DFT results

SrNaBN2 (Aem2) | r2SCAN | εs 9
potassium lutetium double phosphate (P-3m1) | r2SCAN | εs 15